{"formula": "orthorhombic BiLa2K2Sb", "sg": "Imm2", "case": "1:1 superlattice", "xc": "PBEsol", "energy of formation [eV/atom]": -0.45}
{"formula": "trigonal GaInPAs", "sg": "P3m1", "xc": "PBEsol", "energy of formation [eV/atom]": -0.23}
{"formula": "CdI2", "case": "freestanding sheet, 180°-twisted bilayer with I directly above non-interfacial I", "xc": "MACE-MPA-0+D3(BJ) (machine-learned potential)", "binding energy of the two layers [J/m²]": 0.205}
{"formula": "NbSiC2", "sg": "P63mc", "xc": "PET-OMat-S (machine-learned potential)", "volume [Å³/atom]": 12.5}
{"formula": "monoclinic Sn2ZrHfO8", "sg": "P2_1", "case": "2:2 superlattice", "xc": "SevenNet-0 (machine-learned potential)", "volume [Å³/atom]": 12.9}
{"formula": "4H hexagonal Ag", "xc": "LDA", "density of states within about 0.4 eV of the Fermi level [states/eV per atom]": 0.280}
{"formula": "Zr4C2SeS", "sg": "P-6m2", "case": "1 + 1 superlattice", "xc": "PBEsol", "density of states within about 0.4 eV of the Fermi level [states/eV per atom]": 0.229}
{"formula": "Sb2SSeTe", "case": "freestanding sheet, parallel bilayer, Te-on-Se stacking", "xc": "HSE03", "calculated smallest direct gap [eV]": 0.552}